1. α-cristobalite SiO2(101) with 4.9 single silanols per nm², band of the Hf-O stretch of OH bonded to Hf (mixed with the motion of the slab's own bonds; the highest in wavenumber of 3 such; one mode per cell) at the reacting site before the step Hf-O-H* + GaMe3 → Hf-O-GaMe2* + CH4 (earlier: HfCl4 binds at O-H and loses Cl as HCl, then H2O replaces the grafted group's Cl with OH, releasing HCl (three times)), 1.6 nm² cell: DFT-PBEsol (remark: such values missed their lab check in r2SCAN+rVV10; less sure, as it couples to atoms that were held) harmonic frequency ω 698 cm-1
2. wurtzite GaN [P63mc], Al on Ga's site next to Be on Ga's site, charge 0, Cs symmetry, local vibrational mode: the 7th highest of 8, shared by the defect's Be and Al, in a phonon gap: DFT-r2SCAN (remark: its lab check passed, but had no case like this) harmonic frequency ω 386 cm-1
3. TiN(111) with one monolayer of O continuing the lattice at the next N sites, every third O carrying H, band of the antisymmetric C-H stretch of CH3 bonded to Si (6 modes per cell) at the reacting site after the step O-H* + SiMe3(NMe2) → O-SiMe3* + HNMe2, 0.9 nm² supercell: r2SCAN+rVV10 (remark: such values missed their lab check in r2SCAN+rVV10; an idealized termination; the product may have lower forms) intensity-weighted band centre (harmonic) 3098 cm-1, 0→1 transition wavenumber (Morse oscillator estimate) 2971 cm-1, harmonic frequency with H replaced by D 2290 cm-1
4. 4H-SiC [P63mc], C on Si's site next to Mg on Si's site, 4H polytype, charge +1, Cs symmetry, local vibrational mode: the 3rd highest of 4, mostly of atoms other than the defect's C, in a phonon gap: RPBE at r2SCAN's lattice (remark: its lab check passed, but had no case like this; the ground state's spin is unsure) harmonic frequency ω 676 cm-1
5. β-Si3N4(0001) with 6.0 NH2 and 6.0 NH per nm², band of the symmetric N-H stretch of weakly hydrogen-bonded NH2 bonded to Si (2 modes per cell) at the reacting site after the step N-H* + HfI4 → N-HfI3* + HI, 1.5 nm² cell: DFT-PBEsol (remark: such values missed their lab check in r2SCAN+rVV10; the product may have lower forms) intensity-weighted band centre (harmonic) 3285 cm-1
6. clean (0001) face of α-phase Al2O3, band of the rock of CH3 bonded to Si (mixed with the Si-C stretch of CH3 bonded to Si; antisymmetric Si-C stretch of CH3 bonded to Si; the 4th highest in wavenumber of 4 such; 2 modes per cell) at the reacting site after the step SiMe3Cl → SiMe3* + Cl*, 1.4 nm² supercell: DFT-PBEsol (remark: such values missed their lab check in r2SCAN+rVV10; other bonds also changed, which the equation doesn't show; the product may have lower forms) intensity-weighted band centre (harmonic) 651 cm-1
7. hexagonal lanthanum oxide [P-3m1], O–Y complex (O_i–Y_La), charge 0, at a 6-fold site of O, C1 symmetry, local vibrational mode: the only one, mainly a stretch of O-O: RPBE at r2SCAN's lattice (remark: its lab check passed, but had no case like this) harmonic frequency ω 880 cm-1
8. adsorbate-free Ir(111), band of the rock of CH3 bonded to Pt (6 modes per cell) at the reacting site after the step Pt(MeCp)Me3 → C9H15Pt* + H* (Pt(MeCp)Me3 dissociates at a C-H bond of the ring's methyl), 1.0 nm² supercell: r2SCAN+rVV10 (remark: such values missed their lab check in r2SCAN+rVV10; the product may have lower forms) intensity-weighted band centre (harmonic) 868 cm-1, harmonic frequency with H replaced by D 651 cm-1
9. adsorbate-free Mo(110), band of the antisymmetric deformation of CH3 bonded to three Mo (the higher in wavenumber of 2 such; one mode per cell) at the reacting site after the step AlMe2(OiPr) → AlMe(OiPr)* + Me*, 1.1 nm² supercell: rev-vdW-DF2 (remark: such values missed their lab check in r2SCAN+rVV10; the product may have lower forms) harmonic frequency ω 1303 cm-1
10. tetragonal germanium dioxide, vacancy–N complex (V_O–N_O), charge +4, C1 but nearly Cs symmetry, local vibrational mode: the highest of 2, mainly a stretch of O-N: RPBE at r2SCAN's lattice (remark: its lab check passed, but had no case like this) harmonic frequency ω 1188 cm-1
11. bare Cu(111), band of the antisymmetric N-C stretch of CH3 bonded to N (mixed with the rock of CH3 bonded to N; the higher in wavenumber of 2 such; one mode per cell) at the reacting site after the step SiMe3(NMe2) → SiMe3* + NMe2*, 0.9 nm² cell: rev-vdW-DF2 (remark: such values missed their lab check in r2SCAN+rVV10; the product may have lower forms) harmonic frequency ω 1107 cm-1
12. ordered Hf0.5Zr0.5O2 [Pc], N–Mg complex (N_O–Mg_Hf), polar orthorhombic phase, Hf and Zr in alternate (001) planes, charge -1, at a 3-fold site of O, C1 symmetry, local vibrational mode: the only one, mainly a stretch of O-N: PBEsol at r2SCAN's lattice (remark: its lab check passed, but had no case like this; may lie within the host's longitudinal optical band) harmonic frequency ω 836 cm-1
13. Cl-terminated Si(111) (one Cl per surface Si atom), band of the Si-Cl stretch of Cl bonded to Si (one mode per cell), 1.2 nm² supercell: r2SCAN+rVV10 harmonic frequency ω 582 cm-1
14. hydroxylated monoclinic HfO2(-111), with 2.3 terminal OH and 2.3 bridging OH per nm², band of the bend of OH bonded to two Hf (the highest in wavenumber of 3 such; one mode per cell) at the reacting site before the step O-H* + O-HfCl3* → (O)2HfCl2* + HCl (earlier: HfCl4 binds at O-H and loses Cl as HCl), 1.3 nm² cell: r2SCAN+rVV10 (remark: such values missed their lab check in r2SCAN+rVV10) harmonic frequency ω 1093 cm-1, harmonic frequency with H replaced by D 791 cm-1
15. AlN(10-10) with all Al on-top sites singly occupied by OH and all N on-top sites by H, band of the bend of OH bonded to Al (mixed with the Al-O stretch of OH bonded to Al; one mode per cell) at the reacting site after the step O-H* + Hf(NMe2)4 → O-Hf(NMe2)3* + HNMe2, 0.9 nm² supercell: r2SCAN+rVV10 (remark: noisy force constants; the product may have lower forms) harmonic frequency ω 699 cm-1, harmonic frequency with H replaced by D 560 cm-1
16. a-InGaZnO4 surface at a coverage of 6.9 OH/nm², band of the Al-Cl stretch of Cl bonded to Al (one mode per cell) at the reacting site after the step O-AlCl2* + H2O → O-AlCl(OH)* + HCl (earlier: AlCl3 monomer binds at O-H and loses Cl as HCl), 1.2 nm² supercell: rev-vdW-DF2 (remark: such values missed their lab check in r2SCAN+rVV10; one small patch, and a learned potential made the glass; the product may have lower forms) harmonic frequency ω 513 cm-1
17. rock salt magnesium oxide, B–Al complex (B_Mg–Al_Mg), charge +1, Cs symmetry, local vibrational mode: the highest of 3: HSE06 at r2SCAN's lattice (remark: its lab check passed, but had no case like this) harmonic frequency ω 785 cm-1
18. zinc blende indium phosphide [F-43m], P–P complex (P_In–P_In), charge 0, C1 symmetry, local vibrational mode: the 2nd highest of 15 found about its light atoms: DFT-r2SCAN (remark: further local modes may be missing) harmonic frequency ω 399 cm-1, harmonic mode frequency ω (64-site supercell, Brillouin zone sampled at one point) 400 cm-1
19. sphalerite (zinc sulfide), S antisite on the Zn site, charge +1, Cs but nearly C2v symmetry, local vibrational mode: the 3rd highest of 3, mostly of atoms other than the defect's S, in a phonon gap: HSE06 at r2SCAN's lattice (remark: its lab check passed, but had no case like this) harmonic mode frequency ω (64-site supercell, Brillouin zone sampled at one point) 259 cm-1
20. wurtzite zinc oxide, Li–Mg complex (Li_i–Mg_Zn), charge +1, Cs symmetry, local vibrational mode: the 3rd highest of 5, in a phonon gap: HSE06 at r2SCAN's lattice (remark: its lab check passed, but had no case like this) harmonic frequency ω 318 cm-1
21. zinc blende ZnSe, vacancy–N complex (V_Se–N_Se), charge +1, Cs symmetry, local vibrational mode: the highest of 4, mainly a stretch of Zn-N: RPBE at r2SCAN's lattice (remark: the structure may be metastable in r2SCAN) harmonic mode frequency ω (64-site supercell, Brillouin zone sampled at one point) 598 cm-1
22. GaAs(110) with all Ga on-top sites singly occupied by OH and all As on-top sites by H, band of the symmetric Mo-O stretch of O bonded to Mo (one mode per cell) at the reacting site after the step O-H* + MoO2Cl2 → O-MoO2Cl* + HCl, 1.4 nm² supercell: r2SCAN+rVV10 (remark: the product may have lower forms) harmonic frequency ω 990 cm-1, harmonic frequency with H replaced by D 989 cm-1
23. tungstenite (tungsten disulfide) [P6_3/mmc], H–vacancy complex (H_i–V_W), 2H polytype, at the measured lattice, charge -1, Cs symmetry, local vibrational mode: the highest of 3, mainly a stretch of S-H: DFT-r2SCAN (remark: the ground state's spin is unsure) harmonic frequency ω 2568 cm-1, harmonic wavenumber with deuterium substituted for the hydrogen atom of the defect 1843 cm-1, ω_harm (³²S → ³⁴S, one atom 1.35 Å from the defect H) 2566 cm-1
24. adsorbate-free Rh(111), band of the antisymmetric C-H stretch of CH3 bonded to C (the highest in wavenumber of 3 such; 2 modes per cell) at the reacting site after the step ZnEt2 → ZnEt* + Et*, 1.0 nm² supercell: DFT-PBEsol (remark: such values missed their lab check in r2SCAN+rVV10; the product may have lower forms) intensity-weighted band centre (harmonic) 2995 cm-1
25. diamond-cubic germanium [Fd-3m], N–N complex (N_Ge–N_Ge), at the measured lattice, charge 0, D3d symmetry, local vibrational mode: the 3rd highest of 3: DFT-HSE06 (remark: the cell may be too small) harmonic mode frequency ω (64-site supercell, Brillouin zone sampled at one point) 322 cm-1